{"compound": "Tm3Cu4Si4", "space_group": "Immm", "system": "(110) surface", "method": "r2SCAN", "remark": "on (110), nearest to Si and Tm", "NH₃ dissociation barrier relative to the adsorbed molecule at the r2SCAN level [eV]": 0.86, "r2SCAN TS energy for NH₃ dissociation relative to the gas-phase molecule and clean surface [eV]": -0.35, "final-state energy for NH₃ dissociation onto adjacent sites (r2SCAN) [eV]": -1.34}
{"compound": "Tm₃Cu₄Ga₄", "space_group": "Immm", "system": "(121) slab", "method": "r2SCAN", "remark": "on (121), nearest to Ga and Tm", "NH₃ dissociation barrier relative to the adsorbed molecule at the r2SCAN level [eV]": 1.06, "r2SCAN TS energy for NH₃ dissociation relative to the gas-phase molecule and clean surface [eV]": -0.14}